titanium (Ti) in No. 194, Zn diffusing interstitially
functional: optB86b-vdW on r²SCAN geometries
remark: the same calculation in r2SCAN missed its lab check
height of the highest saddle point above the substitutional configuration of the diffusing atom: 2.69 eV

RuO(cymene) adsorbed on Ru(10-11), cymene: p-cymene
functional: rev-vdW-DF2
remark: an adsorbate's ring lies on the surface, and has nearly left its metal
net charge of the adsorbed species by Bader analysis: -0.97 e
adsorption-induced work function change at a coverage of one adsorbate per 1.59 nm²: -0.98 eV
top harmonic vibrational frequency of the adsorbed species: 3036 cm-1

Be atom dissolved interstitially in amorphous Ni60Nb40, inserted into the largest voids, then relaxed, average over sites
functional: RPBE on r²SCAN geometries
remark: not checked against measurements; a learned potential made the glass; other atoms move most in some hops
solution energy at the easiest hop's saddle against bulk Be: 0.70 eV

the aqueous cleavage of the Si-Si bond of Si(SiH3)F2-SiH3 (a cluster model of silicon) by water, 2 further explicit waters, in pure water, associative path
functional: ωB97M-V/SMD//B3LYP-D4
remark: this method missed its lab check
G(reactant complex) − G(separated reactants) at 25 °C: 20.0 kJ mol⁻¹
activation free energy ΔG‡ from the isolated reactants to TS1 at 25 °C (H transfer with formation of the Si-O bond): 64.0 kJ mol⁻¹
free energy of the adduct intermediate relative to the isolated reactants at 25 °C: 35.6 kJ mol⁻¹
G(TS2) − G(separated reactants) for Si–Si breaking with 2 H transfers at 25 °C: 92.5 kJ mol⁻¹
ΔG_PC relative to isolated reactants (T = 25 °C): -105.5 kJ mol⁻¹

cubic scandia in No. 206, vacancy on the Sc sublattice, scandium site having 6 oxygen neighbours, mean distance 2.12 Å, excess of spin-up over spin-down worth 1 μB at charge -2 and 0 μB at charge -3
functional: r2SCAN meta-GGA
remark: one charge is never the lowest (negative U); from an extrapolated curve; such values missed their lab check
lattice relaxation energy in charge state -2, starting from the relaxed structure of charge state -3: 0.68 eV
S_HR in charge state -2, from the geometry of charge state -3: 13

HZO (HfZrO4) in No. 7, interstitial O neighboring a Si dopant on a Hf site, polar orthorhombic phase, Hf and Zr in alternate (001) planes, charge +1, spin 1/2, about C1 symmetry, nucleus: O with 1 Si at 1.80 Å, 2 Zr at 2.12 to 2.79 Å and 1 Hf at 2.31 Å, 2.49 Å from the atom with the most spin
functional: DD-PBE0 on HSE06 geometries
remark: this charge is never the stable one
¹⁷O Fermi contact term: -4.38 MHz
¹⁷O dipolar hyperfine coupling T (A∥ = a_iso + 2T): -3.32 MHz
electric quadrupole interaction constant eQV_zz/h of O-17: -3.22 MHz
atomic spin population (Voronoi partitioning): 0.017 electrons

Sb/W(211) (single adatom)
functional: transition-state theory on RPBE with PBEsol's prefactor
remark: the same calculation in r2SCAN+rVV10 missed its lab check on barriers
k_hop,2 per path, second-easiest direction (T = 25 °C): 1.9e-08 s⁻¹
k_hop,2 per path, second-easiest direction (T = 100 °C): 0.00019 s⁻¹
k_hop,2 per path, second-easiest direction (T = 250 °C): 7.1 s⁻¹
k_hop,2 per path, second-easiest direction (T = 400 °C): 2400 s⁻¹

bare Mo(110), F atom (bonded to C) of intact adsorbed CF3, coverage 0.89 per nm²
functional: r²SCAN ΔSCF on r²SCAN+rVV10 geometries
remark: its lab check passed, but had no case like this
F 1s binding energy (referenced to the Fermi level, calibrated to one measured line): 687.02 eV

wurtzite gallium(III) nitride in No. 186, vacancy on the N sublattice neighboring a Mn dopant on a Ga site, charge 0, spin 5/2, about Cs symmetry, nucleus: Mn with 3 N at 2.06 Å, part of the defect and with the most spin
functional: DD-PBE0 on HSE06 geometries
atomic spin population (Voronoi partitioning): 4.529 electrons

Zr-O bond breaking by H2O2(aq), without O-O scission, in ZrO2 modeled as a Zr(OH)F2-OZr(OH)3 cluster, 3 extra explicit H2O, [etchant] = 1 M, incoming ligand coordinates to the metal first
functional: LC-ωPBE-D3(BJ)/SMD//B3LYP-D4
remark: this method missed its lab check; the metal has fewer neighbors than in many solids, so may react far more easily than its film; the metal may hold too few waters; ωB97M-V's barriers on metals are below measured ones; forms with a further bridge, which can be much lower, were left out
activation free energy at 25 °C (largest rise from the reactants or any earlier minimum): 65.4 kJ mol⁻¹
log10 of the Eyring rate constant per bond (s⁻¹) at 25 °C and 1 M etchant: 1.3

scission of Al(C2H5)2Cl* into Al(C2H5)Cl* and C2H5* on Al-terminated ZrAl3 (110) in the D0₂₃ (ZrAl3-type) structure
functional: harmonic transition-state theory on optB88-vdW//rev-vdW-DF2
remark: the same calculation in rev-vdW-DF2 missed its lab check on barriers; no saddle was found on the path
decadic logarithm of the forward rate coefficient in s⁻¹ at 200 °C: 12.8
decadic logarithm of the forward rate coefficient in s⁻¹ at 300 °C: 12.9
decadic logarithm of the forward rate coefficient in s⁻¹ at 400 °C: 13.0
log10 of the backward rate constant in site⁻¹ s⁻¹ at 300 °C and unit coverages: 11.4
base-10 logarithm of the reactive sticking coefficient at 300 °C: 0.0

amorphous indium gallium oxide with an atomic In:Ga ratio of 2:1, O atom (bonded to 2 In and 1 Ga; 3.05 Å from the defect) at an O vacancy holding two H (charge 0; as two H on metals; the missing O was bonded to 1 In and 2 Ga; nearest metals Ga at 2.0 Å, Ga at 2.1 Å, In at 2.4 Å, In at 2.9 Å and Ga at 3.6 Å)
functional: r2SCAN meta-GGA
remark: not checked against measurements; a learned potential made the glass; with the core hole its sign may differ
O 1s binding energy shift in the initial-state approximation, relative to the O mean in the pristine film: 0.09 eV
O 1s binding energy shift in the initial-state approximation, relative to the same atom without the defect: 0.08 eV

bare GaSb(110), etch step CH3Cl(g) → CH3 (on 1 Sb) + Cl (on 1 Ga) (CH3Cl breaking its C-Cl bond), 1.58 nm² cell
functional: r²SCAN+rVV10
scissile Cl–C bond length in the transition structure: 2.17 angstrom
lower bound on the imaginary frequency of the transition state: 409 cm-1

Nb adatom on bare TiC(100)
functional: rev-vdW-DF2
remark: the same calculation in r2SCAN+rVV10 missed its lab check on barriers
E_a for hopping along the fast-diffusion direction: 0.873 eV

the reaction CH3CH2OH* → CH3CH2O* + H* on Ir(111) precovered with 2.5 Me-amd per nm², 1.61 nm² cell, Me-amd: N,N'-dimethylacetamidinate
functional: harmonic transition-state theory on optB88-vdW//rev-vdW-DF2
remark: the same calculation in rev-vdW-DF2 missed its lab check on clean surfaces' barriers
decadic logarithm of the forward rate coefficient in s⁻¹ at 200 °C: 6.1
decadic logarithm of the forward rate coefficient in s⁻¹ at 300 °C: 7.2
decadic logarithm of the forward rate coefficient in s⁻¹ at 400 °C: 7.9
log10 of the backward rate constant in site⁻¹ s⁻¹ at 300 °C and unit coverages: 8.3

monoclinic zirconium dioxide, Tc dopant on a Zr site, charge 0, spin 3/2, about C1 symmetry, nucleus: O with 1 Tc at 1.97 Å and 2 Zr at 2.09 to 2.11 Å, 1.97 Å from the atom with the most spin
functional: HSE06 hybrid DFT
¹⁷O Fermi contact term: -1.19 MHz
¹⁷O dipolar hyperfine coupling T (A∥ = a_iso + 2T): 2.96 MHz
electric quadrupole interaction constant eQV_zz/h of O-17: -3.13 MHz
electric field gradient asymmetry parameter: 0.54
atomic spin population (Voronoi partitioning): 0.073 electrons
l = 1 component of the spin population in the atom's PAW sphere: 0.035 electrons

w-aluminum nitride, interstitial N neighboring a B dopant on an Al site, charge +1, spin 1, about Cs symmetry, nucleus: N with 1 N at 1.27 Å, 1 B at 1.62 Å and 1 Al at 2.02 Å, part of the defect and with the most spin
functional: PBEsol on HSE06 geometries
remark: the ground state is unsure
isotropic hyperfine parameter A_iso of ¹⁴N: 9.56 MHz
¹⁴N dipolar HFCC A_dip (A∥ = A_iso + 2A_dip): 12.4 MHz
atomic spin population (Voronoi partitioning): 0.770 electrons

polar orthorhombic (Pca21) ZrO2 with La on 6.25% of the cation sites and Ta on 6.25% of the cation sites, (001) film at 0% biaxial strain, one quasi-random Zr28La2Ta2O64 cell, uniform polarization reversal with oxygen crossing the cation planes, through Pbcm
functional: HSE06 on r²SCAN+rVV10 geometries
calculated E_g (at the transition state): 5.2 eV

a bilayer of GaSe-type Ga2SeTe (Se-Ga-Ga-Te from the bottom) in AbbA BaaB stacking, sites lettered from the bottom, anions in capitals
functional: optB86b-vdW
remark: not checked against measurements
VBM relative to the vacuum level above: -4.926 eV
conduction band edge with respect to the vacuum level above the slab: -4.072 eV

Pt(111) clean surface, reaction W(CO)5* → W(CO)4* + CO* (further dissociation; following W(CO)6 → W(CO)5* + CO*; the grafted W is bonded to four Pt of the surface), lateral cell area of 1.07 nm²
functional: transition-state theory on r²SCAN+rVV10
remark: not checked against measurements; its electronic state is in doubt
log10 of the rate coefficient for crossing the barrier, in s⁻¹, at 100 °C: 10.1
log10 of the rate coefficient for crossing the barrier, in s⁻¹, at 200 °C: 10.7
log10 of the rate coefficient for crossing the barrier, in s⁻¹, at 300 °C: 11.1
log10 of the rate coefficient for crossing the barrier, in s⁻¹, at 400 °C: 11.3

amorphous gallium zinc oxide with an atomic Ga:Zn ratio of 1:5, Zn atom (with a share of the trapped electrons; neighbours O at 1.98, 2.07 and 2.09 Å; nearest metal Zn at 2.54 Å; 1.74 Å from the defect) at an O vacancy (charge 0; the missing O was bonded to 4 Zn; nearest metals Zn at 1.3 Å, Zn at 1.7 Å, Zn at 1.8 Å, Zn at 2.9 Å and Zn at 3.5 Å)
functional: r2SCAN meta-GGA
remark: a learned potential made the glass
gain ΔN_s in sphere-integrated s-state occupation, referenced to the same atom in the defect-free system: 0.06

wurtzite zinc(II) oxide in No. 186, vacancy on the Zn sublattice neighboring a N dopant on an O site, net magnetization 2 μB (q = +1), 1 μB (q = 0), metastable geometry for q = +1
functional: r2SCAN meta-GGA
remark: one charge is never the lowest (negative U); such values missed their lab check
lattice relaxation energy in charge state +1, starting from the relaxed structure of charge state 0: 0.97 eV
S_HR in charge state +1, from the geometry of charge state 0: 32
effective phonon energy at charge +1, +1/0 configuration coordinate: 26 meV
effective phonon energy at charge 0, +1/0 configuration coordinate: 31 meV

SiO2-on-Si3N4 structure (model no. 2), N atom (bonded to 3 Si at 1.73 to 1.77 Å; 3.2 Å from the defect's centre; 5.2 Å into the amorphous Si3N4 from the other interface) at a Si dangling bond (backed by three N) (charge -1; 5.4 Å into the amorphous Si3N4 from the interface) in a stack
functional: PBEsol ΔSCF on HSE06 geometries
remark: atoms' shifts narrowly missed their lab check; one small model of the interface; the defect has rebonded away from its first site
N 1s chemical shift from the average binding energy in the bulk-like region of the amorphous Si3N4 in the absence of the defect: 0.17 eV
N 1s ΔBE (initial-state part, ref. mean BE inside a-Si3N4 without the defect): 0.24 eV
final-state shift ΔE_FS(N 1s) vs. the mean line inside a-Si3N4 without the defect: -0.07 eV

β-silicon nitride in No. 176, H at an interstitial site neighboring a Ti dopant on a Si site, net magnetization 1 μB (q = 0), 0 μB (q = -1), metastable geometry for q = -1
functional: HSE06 hybrid DFT
remark: a lower electronic state was found; such values missed their lab check
free-to-bound emission linewidth at 0 K (hole capture in charge state -1): 0.63 eV